First-principles data

A surface Ti atom (bonded to 8 Si, and to N of the adsorbate; 0.1 Å above the adsorbate-free surface's top heavy atom) beside reacted ZrCp(NMe2)3 (split into C9H17N2Zr (on Si and Ti) and C2H6N (on Ti)) on bare TiSi2 (001) substrate (C54 phase) (coverage 0.64 × 10¹⁴ cm⁻²) was studied in RPBE ΔSCF on r2SCAN+rVV10 geometries (remark: its lab check passed, but had no case like this; the thin slab distorts; the surface is metastable, as it has a lower form; its calibration, in a metal, may not carry over; other products may be lower), where its Ti 2p3/2 binding energy (referenced to the Fermi level, calibrated to one measured line) equals 454.09 eV.